We ran optB88-vdW//rev-vdW-DF2 on HCN* → CH* + N* on Ru(0001) precovered with 9.8 × 10¹⁴ CH cm⁻² (slab area 1.02 × 10⁻¹⁴ cm² per cell) (remark: the same calculation in rev-vdW-DF2 missed its lab check on clean surfaces' barriers) and found that its barrier height from the adsorbed reactant to the transition state is 0.88 eV, its Ea of the reverse step, with the products adsorbed apart as the reference is 1.47 eV and its transition-state destabilisation relative to the clean surface, both energies referenced to the gas (positive = less stable) is 0.82 eV.

When Ta(NMe2)5 adsorbed on W(110), with half a layer of O in threefold hollows (2×1) (undissociated, 0.88 molecules/nm²) is calculated with r²SCAN+rVV10, the deformation energy of the surface is 0.05 eV, the distortion energy of the adsorbate, E_dist,ads is 0.23 eV, the interaction energy of the strained adsorbate and surface in the distortion/interaction analysis is -1.61 eV and the change in nonlocal dispersion energy on adsorption is -1.06 eV.

We ran PBEsol on one Co adatom on 0.25 ML S/Cu(111) (remark: the same calculation in r2SCAN+rVV10 missed its lab check on metal adatoms; the added element's arrangement is assumed) and found that its adsorption energy relative to the free atom (negative = bound) is -4.912 eV.

When an O atom (bonded to 1 In, 1 Ga and 2 Zn; 2.50 Å from the defect) at interstitial H (charge -1; as H on metal; nearest metals Zn at 1.7 Å, Ga at 1.8 Å, Zn at 2.2 Å, Ga at 2.9 Å and Ga at 3.1 Å) in amorphous InGaZnO4 of low density (5.53 g/cm³) is calculated with HSE06 on r²SCAN geometries (remark: such values missed their lab check; a learned potential made the glass; usually not the lowest form at this charge), the ¹⁷O quadrupole coupling constant (C_Q) is 3.64 MHz.

When the reaction Si-O + HF → Si-F + H-O of one molecule with one Si-O bond in non-crystalline SiO2 with 1 mol of OH per 6 mol of Si (simulation cell Si36O75H6) (attack on Si bonded to 4 O, cleaving one typical 1.62 Å bond to O that bridges 2 Si at 131°) is calculated with transition-state theory on r²SCAN+rVV10 (remark: not checked against measurements; the glass is a bond-switching model; the attacked bond doesn't fully break; no tunnelling or back reaction), the log10 of the attempt frequency in s⁻¹ at 25 °C, including the zero-point energy factor is 14.0, the intrinsic rate constant at 400 °C with the molecule in place at the bond (log10 of the value in s⁻¹) is 8.0, the log10(r/s⁻¹) for the per-bond rate r at 400 °C and an equilibrium gas pressure of 1 bar is -1.3, the log10 of the attempt frequency in s⁻¹ at 400 °C, including the zero-point energy factor is 13.3, the intrinsic rate constant at 900 °C with the molecule in place at the bond (log10 of the value in s⁻¹) is 10.1 and the log10(r/s⁻¹) for the per-bond rate r at 900 °C and an equilibrium gas pressure of 1 bar is 1.6.

When gaseous V(SH)4 (name: tetrakis(sulfanyl)vanadium) is calculated with ωB97X-D3(BJ), the zero-point vibrational energy is 1.031 eV.

When a V atom (bonded to 4 O) of gaseous triisopropoxooxovanadium (VO(OiPr)3) (isolated molecule) is calculated with r²SCAN on r²SCAN+rVV10 geometries, the Q_Bader of V (ground state) is 2.18 e and the Bader atomic charge q(V) in the core-hole final state, hole charge counted is 1.88 e.

We ran r²SCAN on a Ga atom (bonded to 4 O; 3.24 Å from the defect) at interstitial H (charge +1; as a hydroxyl; nearest metals In at 2.6 Å, Zn at 2.6 Å, In at 2.7 Å, In at 2.8 Å and Ga at 3.2 Å) in amorphous In-Ga-Zn oxide (In:Ga:Zn = 4:1:1) (remark: not checked against measurements; a learned potential made the glass; without the cell's charged background, about 0.2 eV higher per unit of positive charge; with the core hole its sign may differ) and found that its initial-state chemical shift of the Ga 1s binding energy from its mean in the defect-free film is -0.07 eV and its Ga 1s binding energy shift in the initial-state approximation, relative to the same atom without the defect is -0.02 eV.

We ran scalar-relativistic CCSD(T) on the Sr–Nb pair (neutral atoms, isolated) (most stable electronic state found, E = 0 for the dissociated atoms) (remark: not checked against measurements; less sure, as one determinant describes the pair poorly) and found that its pair interaction energy at an interatomic distance of 2.2 Å is 1.061 eV, its pair interaction energy at an interatomic distance of 2.4 Å is 0.090 eV and its pair interaction energy at an interatomic distance of 2.6 Å is -0.395 eV.

We ran G0W0 from r²SCAN + r²SCAN relaxation energies on Y_C in zinc-blende silicon carbide (remark: a charge may not be stable; less sure for a partly filled d or f shell; not converged with the cell's size; not checked against measurements) and found that its (+/0) CTL above the VBM is 1.77 eV.

When polar orthorhombic (Pca21) Hf0.5Zr0.5O2 with Ge on 6.25% of the cation sites ((001) film at +2% biaxial strain, one quasi-random Hf15Zr15Ge2O64 cell, single domain, axis 1 the long one and 3 along the polarization as counted from fluorite) is calculated with r²SCAN+rVV10 (remark: not checked against measurements), the stiffness tensor element c11 is 188 GPa, the stiffness tensor element c22 is 356 GPa, the stiffness tensor element c33 is 344 GPa, the stiffness tensor element c23 is 118 GPa, the stiffness tensor element c13 is 50 GPa and the stiffness tensor element c12 is 61 GPa.

When an N atom (bonded to 1 Si at 1.74 Å and 4 Ti at 2.13 to 2.51 Å; 0.7 Å outside the electrode's outer plane) in a stack of amorphous SiO2 between TiN(001) electrodes with 1.7 more O per nm² is calculated with LAK ΔSCF on r²SCAN geometries (remark: atoms' shifts narrowly missed their lab check; one small model of the interface), the EB(N 1s) relative to EF, calibrated to one measured peak is 396.84 eV and the XPS binding-energy shift of N 1s referenced to the average line in the electrode's interior is -0.33 eV.

When the initial uptake of tricarbonyl(trimethylenemethane)ruthenium after the inhibitor trimethoxy(propyl)silane (100 Pa; a layer with a one-molecule gap in each cell wherever it stays) on clean Ru(0001) compared with amorphous Ta2O5 with an OH density of 4.7 nm⁻² (precursor partial pressure 10 Pa) is calculated with transition-state theory on r²SCAN+rVV10 (no better than guessing on published processes) (remark: this method missed its lab check on sticking probabilities; first steps on ideal surfaces, not a film's selectivity; one patch of a glass that a learned potential made; the slab has a lower form; this approach missed its lab check on selectivity; uptake on Ru(0001) may be too high; uptake on Ta2O5 may be too high), the log10 of the ratio of the uptake rate on Ru(0001) to that on Ta2O5 at 150 °C is 10.4 and the log10 of the ratio of the uptake rate on Ru(0001) to that on Ta2O5 at 250 °C is 10.1.

We ran r²SCAN on substitutional S on the Al sublattice at the Σ5 (310)/[001] STGB in θ-CuAl2 (Al-site substitution, d = 1.3 Å from the GB plane, GB area per solute 0.91 nm²) (remark: not checked against measurements; the solute relaxes over 1 Å off that site) and found that its energy change on moving the solute from a substitutional site in bulk CuAl2 to the segregation site is -0.06 eV.

When an In atom (bonded to 6 O; 3.15 Å from the defect) at interstitial H (charge -1; as H on metal; nearest metals In at 1.9 Å, Zn at 1.9 Å, Zn at 3.0 Å, In at 3.1 Å and In at 3.3 Å) in a-InGaZnO (In:Ga:Zn = 5:1:6) is calculated with r²SCAN (remark: not checked against measurements; a learned potential made the glass; usually not the lowest form at this charge; without the cell's charged background, about 0.2 eV higher per unit of positive charge; with the core hole its sign may differ), the initial-state chemical shift of the In 1s binding energy from its mean in the defect-free film is -0.25 eV and the In 1s binding energy shift in the initial-state approximation, relative to the same atom without the defect is 0.06 eV.

We ran rev-vdW-DF2 with HSE06 band edges on As_Ti in tausonite (STO) (μi = μi(pure element) for every species) (remark: not checked against measurements) and found that its ΔHf (EF = E_VBM + Eg/2) is 5.50 eV and its favored charge state for the Fermi level at the gap center is 1 e.